compound; symmetry; method; calculated density [g cm⁻³]
Ca5Sr4; I4/mmm, tetragonal; DFT (r2SCAN); 2.08